Computed values

Formula & Symmetry & System & Method & Result \\
\hline
WMoSi4 & C2/m & - & DFT-PBE & length of lattice vector a 8.512 Å; unit-cell parameter b 3.226 Å; lattice constant c 6.451 Å; ρ 7.943 g/cm^3; average distance from each atom to its closest neighbor 2.611 Å; lattice parameter β (conventional cell) 112.3 deg \\
Al2CS & R3m & substitutional P on the C site (P_{C}), 1 in 7 & DFT-PBEsol & length of lattice vector a 3.486 Å; lattice constant c 18.10 Å; mean dopant-site bond length (CN = 4) 2.337 Å; relative change in volume per atom 3.114 % \\
InF3 & R-3c & Sn substituting for In, 1 in 8 & DFT (r2SCAN) & length of lattice vector a 5.268 Å; lattice constant c 14.77 Å; mean dopant-site bond length (CN = 6) 2.082 Å; relative change in volume per atom 1.230 % \\
Pb3S2Te & P-3m1 & substitutional Cl on the Te site (Cl_{Te}), 1 in 4 & DFT (r2SCAN) & length of lattice vector a 4.327 Å; lattice constant c 10.71 Å; mean dopant-site bond length (CN = 6) 3.225 Å; relative change in volume per atom -0.821 % \\